Simulation summary

| Crystal | Case | Functional | Remark | Result |
|---|---|---|---|---|
| reaction FeBr2(CO)(g) + e⁻ → FeBr2(g) + CO⁺(g) + 2e⁻ | - | CCSD(T)//ωB97X-D3(BJ) | not checked against measurements | minimum energy thermochemically required for the reaction at 0 K 14.55 eV |
| bare W(110) slab | reaction SiH2(NEt2)2 → SiH(NEt2)2* + H* (SiH2(NEt2)2 = bis(diethylamino)silane), 1.13 nm² surface unit cell, gas-phase pressure of 10 Pa | transition-state theory on r²SCAN+rVV10 | this method missed its lab check on sticking probabilities; assumes that the H is carried off; crowded by its periodic images | log10(net TOF / s⁻¹) at 150 °C, without competing reactions 4.3; log10(net TOF / s⁻¹) at 250 °C, without competing reactions 4.2; log10(net TOF / s⁻¹) at 350 °C, without competing reactions 4.2; log10(net TOF / s⁻¹) at 450 °C, without competing reactions 4.2 |